DFT results

With optB88-vdW//rev-vdW-DF2, we obtain for the dissociation of adsorbed AlH(CH₃)F into adsorbed AlH(CH₃) and F on the Al/Ru-terminated RuAl(110) surface (remark: the same calculation in rev-vdW-DF2 missed its lab check; the top lies below the separated reactants or products) an activation barrier relative to the adsorbed reactant of 0.45 eV and a transition-state energy referenced to the vapour-phase reactant of -2.27 eV. Calculations on the gas-phase ligand exchange Rh(C2H4)2(acac) + SiH2Cl2 → Rh(C2H4)2Cl + SiH2ClOC(CH3)(CHC(CH3)(O)) (acac: acetylacetonate) with transition-state theory with Eckart tunneling on r2SCAN-D4//ωB97X-D3(BJ) (remark: not checked against measurements) yield a log10 of the high-pressure-limit rate constant (cm³ molecule⁻¹ s⁻¹) at 100 °C of -24.5, a log10 of the high-pressure-limit rate constant (cm³ molecule⁻¹ s⁻¹) at 200 °C of -22.5, a log10 of the high-pressure-limit rate constant (cm³ molecule⁻¹ s⁻¹) at 300 °C of -21.3 and a log10 of the high-pressure-limit rate constant (cm³ molecule⁻¹ s⁻¹) at 400 °C of -20.3. With rev-vdW-DF2, we obtain for the reaction chd* → cyclo[CH2CHCHCHCHCH]* + H* on Mo(110) precovered with 2.3 acac per nm² (1.75 nm² cell, acac: acetylacetonate, chd: 1,3-cyclohexadiene) (remark: this method missed its lab check on clean surfaces' barriers; the layer has a lower arrangement that the search missed) an activation barrier relative to the adsorbed reactant of 0.24 eV. Calculations on Ni on Li's site in ferroelectric LiTaO3 (space group R3c) with HSE06 hybrid DFT yield a shortest Ni–O separation, defect charge 0 of 2.07 Å, a displacement of Ni from the lattice site in charge state 0 of 0.13 Å, a shortest Ni–O separation, defect charge -1 of 1.84 Å and a displacement of Ni from the lattice site in charge state -1 of 0.85 Å. With PBEsol on HSE06 geometries, we obtain for a Re atom occupying a Ti lattice site in tetragonal TiSrO₃ (space group I4/mcm) (charge +1, spin 1, about C1 symmetry, nucleus: Ti with 6 O at 1.90 to 2.00 Å, 3.91 Å from the atom with the most spin) (remark: not checked against measurements; some of the distortion may be the host's own) an e²qQ/h of ⁴⁷Ti of -3.60 MHz. With HSE06 hybrid DFT, we obtain for a Si atom occupying a Hf lattice site complexed with an O monovacancy in monoclinic HfO₂ (space group P2₁/c) (3-fold Hf-coordinated O site, mean distance 2.08 Å, total magnetic moment 0 μB for q = -2 and 1 μB for q = -3, metastable configuration for q = -3) (remark: it has rearranged away from the named sites; one charge is never the lowest (negative U); the host also self-traps holes; such values missed their lab check) a PL band width W(0 K) for hole capture by the -3 state of 0.46 eV. With HISS, we obtain for a Ge monovacancy in alpha-quartz GeO₂ (space group P3₁21) (total magnetization (μB): 0 for q = 0, 1 for q = -1, metastable minimum for q = 0) (remark: a lower electronic state was found; it has rearranged away from the named sites; one charge is never the lowest (negative U); one vibration describes it poorly; such values missed their lab check) a Huang–Rhys S of the final charge state 0 after a vertical transition at the geometry of charge state -1 of 110, an accepting-mode phonon energy ħΩ for charge state 0, along the 0/-1 configuration coordinate of 41 meV and an accepting-mode phonon energy ħΩ for charge state -1, along the 0/-1 configuration coordinate of 53 meV. With r2SCAN on HSE06 geometries, we obtain for a Fe atom occupying a Ga lattice site complexed with a S atom occupying an O lattice site in beta-Ga₂O₃ (charge 0, spin 5/2, on the O site with 3 Ga at a mean 1.91 Å and the Ga site with 6 O at a mean 2.00 Å, about C1 symmetry, nucleus: O with 3 Ga at 1.86 to 2.10 Å and 1 Fe at 2.15 Å, 2.15 Å from the atom with the most spin) (remark: in a test radical the isotropic part was over 25% off the all-electron value) an isotropic ¹⁷O hyperfine constant A_iso of -11.8 MHz and an axial component of the ¹⁷O hyperfine tensor, (A∥ − A_iso)/2 of -2.67 MHz. With LAK on r2SCAN geometries, we obtain for a Zn atom (bonded to 4 O at 1.90 to 2.10 Å) in amorphous multicomponent oxide with In, Ga and Zn cations in a mole ratio of 2:1:3 (defect-free, melt-quenched sample 3) (remark: such values missed their lab check; a learned potential made the glass) a ⁶⁷Zn quadrupolar coupling constant C_Q of 31.0 MHz. Calculations on CH₃* + CH₂* formation from C₂H₅* on the (210) plane of HfSi with a terminating Si layer (unit cell edges b < c < a) with RPBE//rev-vdW-DF2 yield an activation barrier relative to the adsorbed reactant of 1.52 eV. With r2SCAN molecular dynamics, we obtain for a primary As recoil in AlAs (space group F4̄3m) (E_PKA = 14.3 eV, one run, T = 0 K, 144 atoms, CN = 4 (Al), initial velocity along [1 0.08 0.09], 55° off the PKA→bonded neighbor vector, impact parameter b = 1.5 Å to Al 4.5 Å ahead) a kinetic energy of the primary knock-on atom at 60.81 fs of 3.60 eV, a kinetic energy of the primary knock-on atom at 92.33 fs of 0.79 eV, a kinetic energy of the primary knock-on atom at 136.15 fs of 0.30 eV, a kinetic energy of the primary knock-on atom at 204.33 fs of 0.10 eV and a kinetic energy of the primary knock-on atom at 301.72 fs of 0.13 eV. Calculations on the gas-phase ion-pair formation e⁻ + SbH(NEtMe)2 → Sb(NEtMe)2⁺ + H⁻ + e⁻ with B2GP-PLYP-D3(BJ)//ωB97X-D3(BJ) (remark: not checked against measurements) yield a 0 K thermochemical limit for the reaction of 7.88 eV.